BaSr<sub>2</sub>Fe<sub>2</sub>O<sub>6</sub> in I4/mmm was studied in r2SCAN+U, where its ρ equals 5.40 g cm⁻³ and its energy above the convex hull of competing phases equals 29 meV/atom. Within r²SCAN, RbCuPtS<sub>3</sub> in P-31m is found to have a heat of formation of -0.7 eV/atom. Within r²SCAN, MnNiSn in Cmcm is found to have a ρ of 8.36 g cm⁻³, an energy above the convex hull of competing phases of 24 meV/atom, a crystal binding energy relative to isolated atoms of 3.87 eV/atom and a DOS at E<sub>F</sub> of 0.27 per eV per atom. Pd2PtAl6 in I4/mcm was studied in r²SCAN, where its ρ equals 6.59 g cm⁻³, its energy above the convex hull of competing phases equals 187 meV/atom, its crystal binding energy relative to isolated atoms equals 4.52 eV/atom and its DOS at E<sub>F</sub> equals 0.36 per eV per atom. Pb<sub>2</sub>HfO<sub>4</sub> in P4<sub>2</sub>/mbc was studied in r²SCAN, where its average volume per atom equals 18 A^3/atom. Cu<sub>16</sub>ZnGa<sub>6</sub>ZrB<sub>8</sub>S<sub>32</sub> in C2 was studied in r2SCANh, where its theoretical energy gap including spin-orbit interaction equals 1.66 eV, its ρ equals 4.27 g cm⁻³ and its energy above the convex hull of competing phases equals 26 meV/atom. Within a fit to the RPA's screening (on r2SCAN's bands), AcP in Fm-3m is found to have a range-separation parameter μ of 1.25 Å⁻¹. Hf<sub>2</sub>RhPdSnAs(11-23) in R3m was studied in r²SCAN (remark: may be polar), where its surface energy per unit area equals 1.9 J/m^2. Within r²SCAN, KInO<sub>2</sub> in R-3m is found to have a theoretical smallest direct gap of 2.99 eV. SrLa2O4 in Cmcm was studied in r²SCAN, where its magnetic moment per atom equals 0.0 μB/atom. Within r2SCAN+rVV10, Cd(SH)Cl in P6<sub>3</sub>mc is found to have a m<sub>e</sub>* of 0.33 m₀. Within r2SCAN+rVV10, La<sub>3</sub>Pd<sub>3</sub>Bi<sub>4</sub> in I-43d is found to have a heat of formation of -1.0 eV/atom.